Computed values

KCuHfTeS2 [Cmcm]; r2SCAN; density: 5.16 g/cm³; energy relative to competing phases: 37 meV atom⁻¹; E_coh per atom: 4.47 eV/atom
In3TeI [Cmcm]; r2SCAN+rVV10; density: 5.58 g/cm³; energy relative to competing phases: 137 meV atom⁻¹; E_coh per atom: 2.63 eV/atom; density of states at the Fermi level: 0.18 per eV per atom
LaPtSi3 [I4mm, #107]; r2SCAN; density: 7.56 g/cm³; energy relative to competing phases: -2 meV atom⁻¹; E_coh per atom: 5.60 eV/atom; density of states at the Fermi level: 0.25 per eV per atom
U2WRuB8 [Amm2, #38], spin-paired calculation; r2SCAN; density: 11.49 g/cm³; E_coh per atom: 6.75 eV/atom; density of states at the Fermi level: 0.736 per eV per atom
Ag2Te3Se [P-3m1, #164]; PBEsol; density: 7.67 g/cm³; density of states at the Fermi level: 0.45 per eV per atom
LaOsH6 [P-1]; r2SCAN; density: 7.20 g/cm³; energy relative to competing phases: 200 meV atom⁻¹; E_coh per atom: 3.51 eV/atom
SiAsBr [P3m1, #156]; r2SCAN+D4; density: 3.88 g/cm³
K2BiH [Cmcm, #63]; r2SCAN; density: 3.09 g/cm³; energy relative to competing phases: 27 meV atom⁻¹
Nb3GaB4 [P-6m2]; r2SCAN; density: 7.21 g/cm³; energy relative to competing phases: 13 meV atom⁻¹; E_coh per atom: 6.59 eV/atom; density of states at the Fermi level: 0.33 per eV per atom
LaTiNbO6 [P212121, #19]; r2SCAN; density: 5.49 g/cm³; energy relative to competing phases: 2 meV atom⁻¹; E_coh per atom: 6.96 eV/atom
Tl4Br3Cl [P4/mmm, #123]; r2SCAN+rVV10; density: 7.60 g/cm³; energy relative to competing phases: 2 meV atom⁻¹; E_coh per atom: 2.91 eV/atom
wolframite-type scandium tantalate [P2/c, #13]; r2SCAN; density: 6.89 g/cm³; energy relative to competing phases: -72 meV atom⁻¹; E_coh per atom: 7.35 eV/atom
Ba3AsN [P63/m, #176]; r2SCAN+rVV10; density: 5.53 g/cm³; energy relative to competing phases: -64 meV atom⁻¹; E_coh per atom: 3.98 eV/atom
Cs2SrHfO4 [Pc, #7]; r2SCAN; density: 5.06 g/cm³; energy relative to competing phases: 58 meV atom⁻¹; E_coh per atom: 5.32 eV/atom
Na3SCl [P63mc, #186]; r2SCAN+rVV10; density: 1.76 g/cm³; energy relative to competing phases: 84 meV atom⁻¹; E_coh per atom: 3.09 eV/atom
Re2Cu8Al5 [I4/mmm]; r2SCAN+rVV10; density: 8.96 g/cm³; energy relative to competing phases: 12 meV atom⁻¹; E_coh per atom: 4.75 eV/atom; density of states at the Fermi level: 0.24 per eV per atom